Task: estimate the DFT (r2SCAN) result for substitutional Pd on the Ge site (Pd_Ge) in A15 Mo3Ge (1-in-8 replacement).
Answer: density of electronic states g(E) within roughly 0.4 eV on either side of the Fermi level 0.481 states/eV per atom

Q: What does MS-PBEl give for Nb2CSb (space group R-3m)?
A: The calculated band gap is 0.0 eV.